Simulation summary

According to r²SCAN, Co3SiGe3 [No. 8] (remark: doubtful: the cell and its end members may not have kept one structure) has an energy of mixing from Co3Ge4 and Co3Si4 in the C2/m structure of 4.425 meV/atom.